W(110) with a terrace Cl coverage of 3.5 nm⁻², etch step *WCl3 + *Cl → WCl4(g) (the W is an adatom, and takes Cl from the terrace), cell area 1.13 nm²; rev-vdW-DF2//r2SCAN+rVV10 (remark: not checked against measurements; a structure isn't fully relaxed; the open-shell product is less sure); energy of the desorbed gaseous product relative to its adsorbed state 5.45 eV
Pt substituting for one Si atom at a depth of 4.5 Å in Si-terminated IrSi(011), b < a < c setting; rev-vdW-DF2 (remark: this method missed its lab check on pure metals; a whole plane shifted sideways, so it may depend on the slab's size); reaction energy ΔE for host + Pt(s) → Pt-substituted host + Si(s) 2.95 eV